First-principles data

Task: estimate the hybrid DFT (HSE06) result for La₃SbO₇ (Cmcm).
Answer: calculated electronic band gap 4.71 eV

Task: estimate the DD-r2SCANH result for PNF₂ (Cmc2₁).
Answer: calculated electronic band gap 10.42 eV

Q: What does HSE06 with spin-orbit coupling give for NaPb₂BiSe₄ (C2/m)?
A: The calculated electronic band gap is 0.44 eV.

Q: What does hybrid DFT (HSE06) give for CdNi₂O₄ (I4₁/amd)?
A: The calculated electronic band gap is 2.01 eV.

Task: estimate the r2SCAN+rVV10 result for MgInSnAs₃ (Imm2).
Answer: calculated electronic band gap 0.18 eV

Task: estimate the hybrid DFT (HSE06) result for MgAuScO₃ (R-3m).
Answer: calculated electronic band gap 3.10 eV

Task: estimate the hybrid DFT (HSE06) result for Mg₃(AsO₄)₂ (P2₁/c).
Answer: calculated electronic band gap 6.00 eV

Task: estimate the hybrid DFT (HSE06) result for Cs₂NaAsO₃ (P2₁3).
Answer: calculated electronic band gap 3.71 eV

Q: What does HSEsol give for ordered BeGe₀.₅Si₃.₅O₉ (P1)?
A: The calculated electronic band gap is 7.04 eV.

Task: estimate the DD-r2SCANH with spin-orbit coupling result for Ag₂CuPO₄ (P1).
Answer: calculated electronic band gap 2.18 eV

Task: estimate the DFT (r2SCAN) result for BiCuI₄ (P4₁22).
Answer: calculated electronic band gap 1.52 eV

Q: What does G0W0 with spin-orbit coupling give for Cd4Zn4S7 (F-43m)?
A: The calculated electronic band gap is 2.27 eV.